TiTe (space group Pnma); DFT (LDA) (remark: doubtful: it includes the strain energy of another functional's geometry); formation energy: -0.8 eV per atom
PtAlF$_6$ (space group C2/m); SevenNet-l3i5 (machine-learned potential) (remark: doubtful: it includes the strain energy of another functional's geometry); formation energy: -2.3 eV per atom
SnGe2S5Te (space group P1); r2SCAN+SOC (remark: doubtful: it includes the strain energy of another functional's geometry); formation energy: -0.2 eV per atom
Zr$_3$PbO$_8$ (space group I$\bar{4}$2m); DFT-r2SCAN; formation energy: -3.0 eV per atom
Zr$_8$AgAuIn$_2$ (space group C2/m); LAK (remark: doubtful: it includes the strain energy of another functional's geometry); formation energy: -0.2 eV per atom
InAlO$_3$ (space group Cmc2$_1$); r2SCAN+D3(BJ); formation energy: -2.5 eV per atom
CaSF$_6$ (space group C2); DFT (LDA) (remark: doubtful: it includes the strain energy of another functional's geometry); formation energy: -2.6 eV per atom
Ta$_2$Nb$_2$AsBi$_3$ (space group Pmm2); DFT-PBEsol; formation energy: 0.2 eV per atom